First-principles data

tetragonal TaV5Ni2 (P-4m2, #115) / HSE12s (remark: doubtful: it includes the strain energy of another functional's geometry) / mixing energy relative to Ta3Ni and V3Ni in the Pm-3n structure 25.87 meV per atom
orthorhombic TaV2Ni (Ama2, #40) / HSE12s (remark: doubtful: it includes the strain energy of another functional's geometry) / mixing energy relative to Ta3Ni and V3Ni in the Pm-3n structure 24.66 meV per atom